{"compound": "cadmium scandium selenide CdSc2Se4", "space_group": "Fd-3m", "method": "a fit to the RPA's screening (on r2SCAN's bands)", "inverse screening length [Å⁻¹]": 1.22}
{"compound": "Hf8Zr8C12F9", "space_group": "P-3m1", "method": "GGA-PBEsol", "formation energy per atom [eV per atom]": -1.78}
{"compound": "potassium cadmium telluride K12Cd6Te11", "space_group": "P1", "method": "r²SCAN", "modulus of rigidity [GPa]": 7, "E [GPa]": 17}
{"compound": "copper molybdenum oxide Cu3MoO4", "space_group": "P-1", "method": "r2SCAN+U", "crystal density [g/cm^3]": 5.86, "energy relative to competing phases [meV atom⁻¹]": 62}
{"compound": "Ir2GaAl", "space_group": "P4/mmm", "method": "r²SCAN", "bulk modulus [GPa]": 244}
{"compound": "hafnium mercury lead nitride Hf4Hg3PbN2", "space_group": "P-3m1", "system": "(0001) facet", "method": "r²SCAN", "electron work function [eV]": 4.30}
{"compound": "KTh2ONF4", "space_group": "I-4m2", "system": "(001) surface", "method": "r2SCAN+rVV10", "ionisation energy [eV]": 2.04}
{"compound": "barium indium bismuth fluoride Ba2InBi2F", "space_group": "P212121", "system": "(1 1 2) facet", "method": "r2SCAN+rVV10", "surface energy σ [J/m^2]": 0.59}
{"compound": "cotunnite-type EuF2", "method": "r²SCAN", "Debye sound velocity [km s⁻¹]": 2.18, "maximum speed of sound in any direction [km s⁻¹]": 4.41, "slowest speed of sound in any crystal direction [km s⁻¹]": 1.37, "longitudinal acoustic impedance of the polycrystalline aggregate [MRayl]": 28.5, "Cahill minimum thermal conductivity κ_min at 300 K [W/(m·K)]": 0.69}
{"compound": "WPd3", "space_group": "I4/mmm", "method": "r²SCAN", "bulk modulus [GPa]": 250}
{"compound": "bixbyite-type Al2O3", "method": "HSE", "calculated VBM–CBM gap [eV]": 7.37, "observed": "Al2O3 (sapphire, R-3c): band gap 9.0 eV (300 K)"}
{"compound": "V2OF8", "space_group": "Cc", "method": "r2SCAN+U+rVV10", "crystal density [g/cm^3]": 3.37, "energy relative to competing phases [meV atom⁻¹]": -1}
{"compound": "Rb-Hf-Ta-Bi compound RbHf2Ta5Bi", "space_group": "P4/nmm", "system": "(0 0 1) facet", "method": "r2SCAN+rVV10", "surface energy σ [J/m^2]": 0.16}
{"compound": "Nd2Ge3O9", "space_group": "P-1", "method": "r2SCAN, without spin-orbit coupling, averaged at 300 K, over all directions", "⟨m_h*⟩ [mₑ]": 2.67}
{"compound": "BaMg6Al6Ti2O20", "space_group": "R-3", "method": "r2SCAN+U", "total magnetic moment per atom [μB per atom]": 0.00}
{"compound": "scandium telluride Sc2Te3", "space_group": "P63/mcm", "method": "r2SCAN+rVV10", "calculated VBM–CBM gap [eV]": 0.00}